First-principles data

crystal & space group & theory & result \\
\hline
ThYTe$_4$I & Pmm2 & r²SCAN+rVV10 & net moment 0.00 μB/atom \\
Cu$_3$LuSe$_2$I$_2$ & R3m & DFT-HSE06 & volume 25.3 Å³/atom \\